First-principles data

Cl-terminated Si(001)-(2×1) with a subsurface Ge neighbour (one atom, just below the reaction site), reaction H(g) + Cl* → HCl(g) (abstraction by a radical) at a surface Si atom, 2.36 nm² cell
functional: RPBE//r²SCAN+rVV10
remark: r2SCAN+rVV10 missed its lab check on barriers
activation barrier from the adsorbed state: 0.21 eV
ETS − E(separated reactants): 0.26 eV
energy barrier of the reverse surface reaction, from adsorbed products: 0.91 eV
effective energy barrier including the desorption step (largest climb from any state to any later state): 0.26 eV

β-Ga2O3(010), hydroxylated, terminal OH 5.8 nm⁻², bridging OH 5.8 nm⁻², reaction (O)2GaMe* + H2O → (O)2Ga(OH)* + CH4 (co-reactant's ligand exchange; following O-H* + GaMe3 → O-GaMe2* + CH4 and then O-H* + O-GaMe2* → (O)2GaMe* + CH4; the grafted Ga is bonded to two O and two OH of the surface), 1.37 nm² cell
functional: HSE06-D3(BJ)//r²SCAN+rVV10
remark: r2SCAN+rVV10 missed its lab check on barriers; a higher saddle may lie on the way; a lower path may exist; the barrier may be largely the molecule's release from another site
activation barrier from the adsorbed state: 1.56 eV
ETS − E(separated reactants): 0.51 eV
energy barrier of the reverse surface reaction, from adsorbed products: 1.13 eV

bare Cu(111) slab, reaction Ru(EtCp)2 → Ru(EtCp)* + EtCp* (Ru(EtCp)2 = bis(ethylcyclopentadienyl)ruthenium), 0.88 nm² cell
functional: RPBE//r²SCAN+rVV10
remark: r2SCAN+rVV10 missed its lab check on barriers; from a constrained structure, not a true saddle
Ea from the adsorbed state: 1.13 eV
energy of the transition state with respect to the separated reactants: 1.65 eV

hydroxylated (101) face of α-cristobalite (SiO2) bearing 4.9 Q³ silanols per nm², etch step (*CH2)(*O)2SiF + HF(g) + NH3(g) → (*CH2)(*O)SiF2 + *OH + NH3(g) (HF breaking the Si-O back bond, with NH3 as the proton's relay; CH2 in place of one of the site's O neighbours), 1.63 nm² cell
functional: HSE06-D3(BJ)//r²SCAN+rVV10 with a CCSD(T) cluster correction
remark: r2SCAN+rVV10 missed its lab check on barriers; a lower adsorbed state, with the proton already passed, may exist
energy barrier from the adsorbed reactants to the transition state: 1.05 eV

(2×1)-reconstructed Si(001) slab with the remaining surface sites capped by Cl atoms, reaction BCl3(g) → BCl2* + Cl* (dissociative adsorption) at the two atoms of one dimer (bare Si and bare Si), 2.36 nm² cell
functional: r²SCAN+rVV10
remark: this method missed its lab check on barriers; a barrierless path may exist
Ea (from the adsorbed state): 0.12 eV
barrier height measured from the separated reactants: -0.20 eV
activation energy of the backward reaction: 2.08 eV
effective activation barrier E_eff (maximum height of any state above any preceding state): 0.12 eV

β-Si3N4(0001) with 6.0 NH2 and 6.0 NH per nm², reaction N-MoCl4* + NH3 → N-MoCl3(NH2)* + HCl (co-reactant's ligand exchange; following N-H* + MoCl5 → N-MoCl4* + HCl; the grafted Mo is bonded to one N of the surface; one surface proton has also moved), 1.50 nm² cell
functional: HSE06-D3(BJ)//r²SCAN+rVV10
remark: r2SCAN+rVV10 missed its lab check on barriers
activation barrier from the adsorbed state: 1.33 eV
ETS − E(separated reactants): 0.49 eV

bare TiN(100), reaction [C4H9O3P]H* + Ru(EtCp)2 → [C4H9O3P]Ru(EtCp)* + EtCpH (Ru(EtCp)2 = bis(ethylcyclopentadienyl)ruthenium) at a full inhibitor layer of butylphosphonic acid (bound by BuPO3H2 → PC4H10O3* + ½ H2; 5.6 per nm²), 1.78 nm² cell
functional: optB88-vdW//r²SCAN+rVV10
remark: not checked against measurements; from a constrained structure, not a true saddle; its electronic state is in doubt
Ea from the adsorbed state: 9.39 eV

H-terminated Ge(001)-(2×1) under −3.0% in-plane strain, reaction H* + H* → H2(g) (recombinative desorption) at neighbouring atoms of two dimers in one row (Ge-H and Ge-H), 2.41 nm² cell
functional: RPBE//r²SCAN+rVV10
remark: r2SCAN+rVV10 missed its lab check on barriers
activation energy: 1.31 eV
energy barrier of the reverse surface reaction, from adsorbed products: -0.01 eV
effective energy barrier including the desorption step (largest climb from any state to any later state): 1.32 eV

amorphous Al2O3 with 7.2×10¹⁴ OH/cm², reaction C4H10O3P* + H* → C4H10 + HO3P* at a full inhibitor layer of butylphosphonic acid (bound by BuPO3H2 + OH* → PC4H10O3* + H2O; 5.4 per nm²), 1.11 nm² cell
functional: r²SCAN+rVV10
remark: this method missed its lab check on layers' densities and losses; a higher saddle may lie on the way; one patch of a glass that a learned potential made; other bonds change too; the slab has a lower form
activation barrier: 3.31 eV

bare MgO(100), ligand transfer O* + SF4 → O-SF3* + F*, which hands F to a top Mg atom (originally bonded to 5 O), 1.41 nm² cell
functional: HSE06-D3(BJ)//r²SCAN+rVV10
remark: not checked against measurements
intrinsic activation energy (relative to the adsorbed reactant): 0.57 eV
ETS − E_separated reactants: -0.77 eV
reverse activation barrier, Ea,rev: 0.17 eV

fluorinated wurtzite ZnO (10-10) surface with an F coverage of 11.9 nm⁻², ligand transfer F* + SnCl4 → Cl* + SnFCl3, which hands Cl to a top Zn atom (originally bonded to 4 F and 1 O), 1.34 nm² cell
functional: r²SCAN+rVV10
remark: this method missed its lab check on barriers; a higher saddle may lie on the way; much of the barrier may be the way back from a partly reacted state; the surface is metastable, as it has a lower form
intrinsic activation energy (relative to the adsorbed reactant): 0.59 eV
ETS − E_separated reactants: -0.51 eV
transition-state energy relative to the adsorbed products: 0.85 eV
overall activation barrier including product desorption (maximum energy increase from any state to a subsequent one): 1.10 eV

a-HfO2 surface, no adsorbates, ligand transfer O* + Hacnac → O-H* + acnac* (acnac = 4-iminopent-2-en-2-olate), which hands acnac to a top Hf atom (originally bonded to 5 O), 1.19 nm² cell
functional: r²SCAN+rVV10
remark: not checked against measurements; one patch of a glass that a learned potential made
intrinsic activation energy (relative to the adsorbed reactant): 0.43 eV
ETS − E_separated reactants: -2.09 eV
reverse activation barrier, Ea,rev: 0.01 eV

bare Ru(0001) slab, reaction CH3S* → CH3* + S* at a full inhibitor layer of methanethiol (bound by MeSH → CH3S* + ½ H2; 6.3 per nm²), 1.57 nm² cell
functional: RPBE//r²SCAN+rVV10
remark: r2SCAN+rVV10 missed its lab check on layers' densities and losses
activation barrier: 0.70 eV

pristine bixbyite In2O3(111), etch step CF4(g) → CF3 (on 1 O) + F (on 2 In) (CF4 breaking its C-F bond), 1.78 nm² cell
functional: RPBE//r²SCAN+rVV10
remark: not checked against measurements
energy barrier from the adsorbed reactants to the transition state: 2.15 eV
energy of the transition state with respect to the infinitely separated reactants: 2.31 eV
reverse activation barrier: 3.64 eV
effective activation energy Ea,eff (greatest rise from any state to any later state): 2.31 eV

a-SiOCN containing 11 at.% H (Si40O40N18C10H14 cell), reaction Si-N + NH3 → Si-NH2 + H-N of one molecule with one Si-N bond, at the bond with the lowest transition state found
functional: rev-vdW-DF2 on r²SCAN+rVV10 geometries
remark: barely checked against measurements; the glass is a bond-switching model; probably about 0.2 eV too low, to judge by coupled cluster on molecules; includes the molecule's move from another atom, where it may react more easily
transition-state energy above the molecule's lowest state beside the bond: 0.76 eV

(0001) face of 4H-SiC with every outermost silicon atom terminated by a single OH, etch step (*C)3Si(OH) + HCl(g) → (*C)2SiCl(OH) + *CH (HCl breaking the Si-C back bond), 0.98 nm² cell
functional: HSE06-D3(BJ)//r²SCAN+rVV10 with a ωB97M-V cluster correction
remark: r2SCAN+rVV10 missed its lab check on barriers; on the hexagonally stacked one of this polytype's two terraces
energy barrier from the adsorbed reactants to the transition state: 4.00 eV
energy of the transition state with respect to the infinitely separated reactants: 3.69 eV
reverse activation barrier: 0.86 eV